Calculated properties

- Ge(001)-(2×1):H, reaction GeCl4(g) + H* → GeCl3* + HCl(g) (exchange with a surface group; the two bonds swap partners) at a surface Sn atom next to Ge, periodic surface cell, 2.56 nm²: RPBE//r2SCAN+rVV10 (remark: not checked against measurements) reaction energy (from the separated reactants to the separated products) -0.17 eV